{"formula": "Cu 6-atom cluster on dimerized Ge(100)-(2×1) carrying a single H on every dimer atom", "case": "lowest form found, unreacted with the surface", "xc": "DFT-PBEsol", "remark": "the same calculation in r2SCAN+rVV10 missed its lab check; an atom lies within the surface; includes the cost of raising sunken adatoms to the surface; a larger cell may hold a lower, longer shape; rests on an intact structure that is metastable against reacting with the surface", "energy per atom to break the cluster up completely into isolated adatoms on the surface [eV]": 0.70, "energy cost of splitting off one atom as an isolated adatom [eV]": 1.07}
{"formula": "Ir2 cluster on Rh(111)", "case": "lowest form found, unreacted with the surface", "xc": "RPBE", "remark": "the same calculation in r2SCAN+rVV10 missed its lab check", "energy per atom to break the cluster up completely into isolated adatoms on the surface [eV]": 0.43, "energy cost of splitting off one atom as an isolated adatom [eV]": 0.86, "formation energy per atom with respect to bulk metal [eV]": 1.65, "E_bind per atom, free-atom reference (positive = stable) [eV]": 4.87}
{"formula": "6-atom Al cluster on bare W-terminated WC(0001)", "case": "lowest form found, unreacted with the surface", "xc": "RPBE", "remark": "the same calculation in r2SCAN+rVV10 missed its lab check; a much lower form may have been missed; a larger cell may hold a lower, longer shape", "energy per atom to break the cluster up completely into isolated adatoms on the surface [eV]": 1.00, "energy cost of splitting off one atom as an isolated adatom [eV]": 1.53, "formation energy per atom with respect to bulk metal [eV]": -0.63, "E_bind per atom, free-atom reference (positive = stable) [eV]": 3.78, "energy required to break up into separate 4- and 2-atom clusters on the surface [eV]": 1.92, "energy required to break up into separate 3- and 3-atom clusters on the surface [eV]": 1.33}
{"formula": "In_6/ML-WSe2 (ML = monolayer)", "case": "lowest form found, unreacted with the surface", "xc": "DFT-PBEsol", "remark": "the same calculation in r2SCAN+rVV10 missed its lab check", "energy per atom to break the cluster up completely into isolated adatoms on the surface [eV]": 0.90, "E_bind per atom, free-atom reference (positive = stable) [eV]": 1.88, "energy required to break up into separate 4- and 2-atom clusters on the surface [eV]": 1.79, "energy required to break up into separate 3- and 3-atom clusters on the surface [eV]": 2.45}
{"formula": "Cu_3/TiC(100) (clean surface)", "case": "lowest form found, unreacted with the surface", "xc": "DFT-PBEsol", "remark": "the same calculation in r2SCAN+rVV10 missed its lab check", "energy per atom to break the cluster up completely into isolated adatoms on the surface [eV]": 0.61, "energy cost of splitting off one atom as an isolated adatom [eV]": 1.10, "formation energy per atom with respect to bulk metal [eV]": 0.84, "E_bind per atom, free-atom reference (positive = stable) [eV]": 3.24}
{"formula": "Rh_4/TiN(100) (clean surface)", "case": "lowest form found, unreacted with the surface", "xc": "RPBE", "remark": "the same calculation in r2SCAN+rVV10 missed its lab check", "energy per atom to break the cluster up completely into isolated adatoms on the surface [eV]": 0.52, "energy cost of splitting off one atom as an isolated adatom [eV]": 0.94, "formation energy per atom with respect to bulk metal [eV]": 1.24, "E_bind per atom, free-atom reference (positive = stable) [eV]": 3.75, "energy required to break up into separate 2- and 2-atom clusters on the surface [eV]": 1.08}
{"formula": "Co_3 on Ru(0001)-(2×2)-O (0.25 ML, hcp sites)", "case": "lowest form found, unreacted with the surface", "xc": "RPBE", "remark": "the same calculation in r2SCAN+rVV10 missed its lab check", "energy per atom to break the cluster up completely into isolated adatoms on the surface [eV]": 0.58, "formation energy per atom with respect to bulk metal [eV]": 0.97, "E_bind per atom, free-atom reference (positive = stable) [eV]": 3.38}
{"formula": "Ti2 cluster on Cu(100)", "case": "lowest form found, unreacted with the surface", "xc": "r2SCAN+rVV10", "remark": "this method missed its lab check", "energy per atom to break the cluster up completely into isolated adatoms on the surface [eV]": 0.32, "energy cost of splitting off one atom as an isolated adatom [eV]": 0.63, "formation energy per atom with respect to bulk metal [eV]": 1.11, "E_bind per atom, free-atom reference (positive = stable) [eV]": 3.76}
{"formula": "6-atom Pd cluster on single-layer hexagonal BN", "case": "lowest form found, unreacted with the surface", "xc": "r2SCAN+rVV10", "remark": "this method missed its lab check", "energy per atom to break the cluster up completely into isolated adatoms on the surface [eV]": 1.21, "energy cost of splitting off one atom as an isolated adatom [eV]": 1.60, "E_bind per atom, free-atom reference (positive = stable) [eV]": 2.50, "energy required to break up into separate 4- and 2-atom clusters on the surface [eV]": 2.52, "energy required to break up into separate 3- and 3-atom clusters on the surface [eV]": 3.57}
{"formula": "a 2-atom W cluster on Ir(111)", "case": "lowest form found, unreacted with the surface", "xc": "r2SCAN+rVV10", "remark": "this method missed its lab check", "energy per atom to break the cluster up completely into isolated adatoms on the surface [eV]": -0.13, "energy cost of splitting off one atom as an isolated adatom [eV]": -0.26, "formation energy per atom with respect to bulk metal [eV]": 1.82, "E_bind per atom, free-atom reference (positive = stable) [eV]": 6.53}
{"formula": "a 6-atom Re cluster on bare α-Al2O3(0001)", "case": "lowest form found, unreacted with the surface", "xc": "HSE06+D3(BJ)//r2SCAN+rVV10", "remark": "the same calculation in r2SCAN+rVV10 missed its lab check; the flat form isn't level", "energy per atom to break the cluster up completely into isolated adatoms on the surface [eV]": 3.07, "E_bind per atom, free-atom reference (positive = stable) [eV]": 4.64, "energy required to break up into separate 4- and 2-atom clusters on the surface [eV]": 5.15}
{"formula": "a 2-atom Cu cluster on bare β-Si3N4(0001)", "case": "lowest form found, unreacted with the surface", "xc": "rev-vdW-DF2", "remark": "the same calculation in r2SCAN+rVV10 missed its lab check; the surface is metastable, as it has a lower form", "energy per atom to break the cluster up completely into isolated adatoms on the surface [eV]": 0.18, "energy cost of splitting off one atom as an isolated adatom [eV]": 0.37, "formation energy per atom with respect to bulk metal [eV]": 0.30, "E_bind per atom, free-atom reference (positive = stable) [eV]": 3.30}
{"formula": "a 3-atom Mo cluster on bare GaAs(110)", "case": "lowest form found, including any reaction with the surface", "xc": "DFT-PBEsol", "remark": "the same calculation in r2SCAN+rVV10 missed its lab check; it reacts with the surface, and a lower structure may well be missing", "energy per atom to break the cluster up completely into isolated adatoms on the surface [eV]": 1.46, "formation energy per atom with respect to bulk metal [eV]": 1.85, "E_bind per atom, free-atom reference (positive = stable) [eV]": 5.27}
{"formula": "W_6/ML-WS2 (ML = monolayer)", "case": "lowest form found, unreacted with the surface", "xc": "rev-vdW-DF2", "remark": "the same calculation in r2SCAN+rVV10 missed its lab check", "energy per atom to break the cluster up completely into isolated adatoms on the surface [eV]": 4.00, "formation energy per atom with respect to bulk metal [eV]": 3.10, "E_bind per atom, free-atom reference (positive = stable) [eV]": 5.63}
{"formula": "copper cluster (3 atoms) on SiO2 (α-cristobalite, (101) surface, 4.9 NH2 per nm²)", "case": "lowest form found, unreacted with the surface", "xc": "DFT-PBEsol", "remark": "the same calculation in r2SCAN+rVV10 missed its lab check; may include a change of the surface itself; the surface is metastable, as it has a lower form", "energy per atom to break the cluster up completely into isolated adatoms on the surface [eV]": 1.05, "energy cost of splitting off one atom as an isolated adatom [eV]": 1.22, "formation energy per atom with respect to bulk metal [eV]": 1.97, "E_bind per atom, free-atom reference (positive = stable) [eV]": 2.11}
{"formula": "a 2-atom In cluster on Si(111), with one H on each top Si atom", "case": "lowest form found, unreacted with the surface", "xc": "r2SCAN+rVV10", "remark": "this method missed its lab check; rests on an intact structure that is metastable against reacting with the surface", "energy per atom to break the cluster up completely into isolated adatoms on the surface [eV]": 0.27, "energy cost of splitting off one atom as an isolated adatom [eV]": 0.55, "E_bind per atom, free-atom reference (positive = stable) [eV]": 1.03}
{"formula": "Ag_6/ML-MoS2 (ML = monolayer)", "case": "lowest form found, unreacted with the surface", "xc": "HSE06+D3(BJ)//r2SCAN+rVV10", "remark": "the same calculation in r2SCAN+rVV10 missed its lab check", "energy per atom to break the cluster up completely into isolated adatoms on the surface [eV]": 1.02, "E_bind per atom, free-atom reference (positive = stable) [eV]": 1.87, "energy required to break up into separate 4- and 2-atom clusters on the surface [eV]": 2.01}
{"formula": "Co_3/1T-HfS2 (monolayer)", "case": "lowest form found, unreacted with the surface", "xc": "r2SCAN+rVV10", "remark": "this method missed its lab check; rests on an intact structure that is metastable against reacting with the surface", "energy per atom to break the cluster up completely into isolated adatoms on the surface [eV]": -0.15, "energy cost of splitting off one atom as an isolated adatom [eV]": -0.02, "E_bind per atom, free-atom reference (positive = stable) [eV]": 3.39}
{"formula": "cluster of 4 Ir atoms on the bare monoclinic HfO2(-111) surface", "case": "lowest form found, unreacted with the surface", "xc": "r2SCAN+rVV10", "remark": "this method missed its lab check; rests on an intact structure that is metastable against reacting with the surface", "energy per atom to break the cluster up completely into isolated adatoms on the surface [eV]": 1.92, "energy cost of splitting off one atom as an isolated adatom [eV]": 2.58, "energy required to break up into separate 2- and 2-atom clusters on the surface [eV]": 2.79}
{"formula": "a 5-atom Pt cluster on Ag(111)", "case": "lowest form found, unreacted with the surface", "xc": "RPBE", "remark": "the same calculation in r2SCAN+rVV10 missed its lab check; a larger cell may hold a lower, longer shape; rests on an intact structure that is metastable against reacting with the surface", "energy per atom to break the cluster up completely into isolated adatoms on the surface [eV]": 0.66, "energy cost of splitting off one atom as an isolated adatom [eV]": 1.07, "formation energy per atom with respect to bulk metal [eV]": 0.98, "E_bind per atom, free-atom reference (positive = stable) [eV]": 3.85, "energy required to break up into separate 3- and 2-atom clusters on the surface [eV]": 1.33}
{"formula": "Mo_3/c-TaN(100) (clean surface, distorted cubic substrate)", "case": "lowest form found, unreacted with the surface", "xc": "RPBE", "remark": "the same calculation in r2SCAN+rVV10 missed its lab check; rests on an intact structure that is metastable against reacting with the surface; a soft, vacancy-free slab, unlike the real crystal", "energy per atom to break the cluster up completely into isolated adatoms on the surface [eV]": 1.01, "energy cost of splitting off one atom as an isolated adatom [eV]": 1.54, "formation energy per atom with respect to bulk metal [eV]": 2.04, "E_bind per atom, free-atom reference (positive = stable) [eV]": 3.61}
{"formula": "3-atom rhodium cluster on the bare (110) surface of rutile TiO2", "case": "lowest form found, unreacted with the surface", "xc": "DFT-PBEsol", "remark": "the same calculation in r2SCAN+rVV10 missed its lab check; depends on the slab's thickness", "energy per atom to break the cluster up completely into isolated adatoms on the surface [eV]": 0.88, "energy cost of splitting off one atom as an isolated adatom [eV]": 0.98, "formation energy per atom with respect to bulk metal [eV]": 2.60, "E_bind per atom, free-atom reference (positive = stable) [eV]": 4.07}
{"formula": "a 3-atom Al cluster on bare InP(110)", "case": "lowest form found, unreacted with the surface", "xc": "r2SCAN+rVV10", "remark": "this method missed its lab check; may include a change of the surface itself; the flat form isn't level", "energy per atom to break the cluster up completely into isolated adatoms on the surface [eV]": 0.29, "energy cost of splitting off one atom as an isolated adatom [eV]": 0.64, "formation energy per atom with respect to bulk metal [eV]": 0.86, "E_bind per atom, free-atom reference (positive = stable) [eV]": 2.88}
{"formula": "Ag_4/ZrN(100) (clean surface)", "case": "lowest form found, unreacted with the surface", "xc": "RPBE", "remark": "the same calculation in r2SCAN+rVV10 missed its lab check; a larger cell may hold a lower, longer shape", "energy per atom to break the cluster up completely into isolated adatoms on the surface [eV]": 0.11, "energy cost of splitting off one atom as an isolated adatom [eV]": 0.44, "formation energy per atom with respect to bulk metal [eV]": 0.44, "E_bind per atom, free-atom reference (positive = stable) [eV]": 1.58, "energy required to break up into separate 2- and 2-atom clusters on the surface [eV]": 0.54}